Computed values

| compound | symmetry | theory | result |
|---|---|---|---|
| hexagonal LaKO2 | P6_3/mmc | PBE0 | elastic constant C33 103.6 GPa; elastic constant C44 16.15 GPa; Poisson's ratio (Hill average) 0.295; longitudinal speed of sound in a polycrystal 4.945 km/s; transverse speed of sound in a polycrystal 2.666 km/s; elastic Debye temperature 334.0 K |
| BaPdInSi2 | I4mm | HSE | computed band gap 0.00 eV |